DFT results

W(110), with half a layer of O in threefold hollows (2×1), reaction RuCp2 → C10H9Ru* + H* (by C-H scission, on the surface's metal atoms; RuCp2 = bis(cyclopentadienyl)ruthenium), 1.13 nm² cell | RPBE//r²SCAN+rVV10 (remark: r2SCAN+rVV10 missed its lab check on barriers) | activation barrier (from the adsorbed state): 1.20 eV | transition-state energy (relative to the separated reactants): 1.54 eV
amorphous HfO2 surface with an OH density of 6.7 nm⁻², reaction MoCp2H2 → MoH(C5H5)2* + H* (MoCp2H2 = bis(cyclopentadienyl)dihydridomolybdenum), 1.19 nm² cell | r²SCAN+rVV10 (remark: this method missed its lab check on barriers; from a constrained structure, not a true saddle; one patch of a glass that a learned potential made) | activation barrier (from the adsorbed state): 2.50 eV | transition-state energy (relative to the separated reactants): 1.15 eV
pristine (100) surface of TiN, reaction ZrCp(NMe2)3 → Zr(C5H5)(NMe2)2* + NMe2* (ZrCp(NMe2)3 = (cyclopentadienyl)tris(dimethylamido)zirconium) at a full inhibitor layer of butanethiol (bound by BuSH → C4H9S* + ½ H2; 5.6 per nm²), less one molecule per cell,, 1.78 nm² cell | optB88-vdW//r²SCAN+rVV10 (remark: not checked against measurements; from a constrained structure, not a true saddle; its electronic state is in doubt; the inhibitors move aside, over an unknown barrier; the reference layer relaxed to a lower form) | activation barrier (from the adsorbed state): 5.59 eV
Ru(0001), with a full layer of H in fcc hollows, reaction HfCp(NMe2)3 → Hf(C5H5)(NMe2)2* + NMe2* (HfCp(NMe2)3 = (cyclopentadienyl)tris(dimethylamido)hafnium), 1.01 nm² cell | rev-vdW-DF2//r²SCAN+rVV10 (remark: r2SCAN+rVV10 missed its lab check on barriers; a lower, reacted state exists; an approximate top, which may be no true saddle; crowded by its periodic images) | activation barrier (from the adsorbed state): 1.53 eV
α-cristobalite SiO2(101) with 4.9 NH2 per nm², reaction N-H* + HfCp(NMe2)3 → N-Hf(C5H5)(NMe2)2* + HNMe2 (HfCp(NMe2)3 = (cyclopentadienyl)tris(dimethylamido)hafnium), 1.63 nm² cell | optB88-vdW//r²SCAN+rVV10 (remark: r2SCAN+rVV10 missed its lab check on barriers; the slab has a lower form; the surface is metastable, as it has a lower form) | activation barrier (from the adsorbed state): 0.62 eV | transition-state energy (relative to the separated reactants): -0.47 eV
amorphous Si3N4, surface groups: 4.3 NH2/nm² + 4.3 NH/nm², reaction N-H* + Ir(MeCp)(chd) → N-Ir(MeCp)(chd·H)* (Ir(MeCp)(chd) = (1,3-cyclohexadiene)(methylcyclopentadienyl)iridium), 1.16 nm² cell | r²SCAN+rVV10 (remark: this method missed its lab check on barriers; its edge-sharing tetrahedra may be unusually reactive; one patch of a glass that a learned potential made; the saddle may be that of another motion; the slab has a lower form) | activation barrier (from the adsorbed state): 2.13 eV | transition-state energy (relative to the separated reactants): 1.19 eV
amorphous Al2O3 surface with an OH density of 7.2 nm⁻², reaction O-H* + SiHCl3 → O-SiCl3* + H2, 1.11 nm² cell | optB88-vdW//r²SCAN+rVV10 (remark: r2SCAN+rVV10 missed its lab check on barriers; a higher saddle may lie on the way; includes a surface proton's move; one patch of a glass that a learned potential made; other bonds change too; the slab has a lower form) | activation barrier (from the adsorbed state): 0.69 eV
Si(100)-(2×1):Cl with one Cl per dimer atom, reaction Hf(MeCp)2Me(OMe) → HfC13H17O(Cl)* + CH3* (in which the surface's Si-Cl bond parts, with what it took from the surface in brackets; Hf(MeCp)2Me(OMe) = methoxo(methyl)bis(methylcyclopentadienyl)hafnium), 1.18 nm² cell | optB88-vdW//r²SCAN+rVV10 (remark: r2SCAN+rVV10 missed its lab check on barriers) | activation barrier (from the adsorbed state): 1.69 eV | transition-state energy (relative to the separated reactants): 0.85 eV